Simulation summary

At the r2SCAN level, orthorhombic Sr-Ca-Cu-Au compound SrCaCuAu (No. 38) shows a nearest neighbours (Cu–Au) of 2.64 Å, a nearest neighbours (Ca–Au) of 3.09 Å and a nearest neighbours (Sr–Cu) of 3.17 Å.
At the r2SCAN level, monoclinic lanthanum copper silicide La$_3$Cu$_2$Si$_4$ (No. 12) shows a nearest neighbours (Cu–Si) of 2.34 Å and a nearest neighbours (La–Si) of 3.08 Å.
At the r2SCAN level, rhombohedral Hf-V-W compound Hf$_2$V$_3$W (No. 166) shows a nearest neighbours (V–W) of 2.57 Å and a nearest neighbours (Hf–V) of 3.00 Å.
According to r2SCAN, rhombohedral Ti$_2$CAs (No. 160) has a nearest neighbours (Ti–C) of 2.14 Å and a nearest neighbours (Ti–As) of 2.63 Å.
At the r2SCAN level, rhombohedral strontium actinium rhodium oxide Sr$_3$AcRhO$_6$ (No. 167) shows a nearest neighbours (Rh–O) of 2.11 Å, a nearest neighbours (Ac–O) of 2.48 Å and a nearest neighbours (Sr–O) of 2.60 Å.
According to r2SCAN, hexagonal niobium aluminum boride Nb$_2$AlB$_6$ (No. 191) has a nearest neighbours (B–B) of 1.74 Å, a nearest neighbours (Al–B) of 2.41 Å and a nearest neighbours (Nb–B) of 2.43 Å.
At the r2SCAN level, orthorhombic yttrium bismuth iridium oxide YBi$_2$IrO$_8$ (No. 65) shows a nearest neighbours (Ir–O) of 1.90 Å, a nearest neighbours (Bi–O) of 2.17 Å and a nearest neighbours (Y–O) of 2.24 Å.
At the r2SCAN level, cubic uranium palladium silicide U$_3$Pd$_{20}$Si$_6$ (No. 225) shows a nearest neighbours (Pd–Si) of 2.42 Å and a nearest neighbours (U–Pd) of 2.86 Å.
According to r2SCAN, tetragonal ordered W$_{0.5}$Mo$_{0.5}$Rh (No. 139) has a nearest neighbours (Rh–Rh) of 2.73 Å and a nearest neighbours (W–Mo) of 2.73 Å.
At the r2SCAN level, hexagonal Y-Ni-In-Ga compound Y$_3$NiIn$_3$Ga$_2$ (No. 189) shows a nearest neighbours (In–Ga) of 2.78 Å, a nearest neighbours (Ni–In) of 2.78 Å and a nearest neighbours (Y–Ni) of 2.92 Å.
According to r2SCAN+rVV10, triclinic cesium lanthanum tin bromide CsLaSn$_2$Br$_8$ (No. 2) has a nearest neighbours (Sn–Br) of 2.67 Å, a nearest neighbours (La–Br) of 2.91 Å and a nearest neighbours (Cs–Br) of 3.48 Å.
According to r2SCAN+rVV10, (H3O)SO3Cl (Pnma) has a nearest neighbours (H–O) of 1.00 Å, a nearest neighbours (S–O) of 1.44 Å and a nearest neighbours (S–Cl) of 2.07 Å.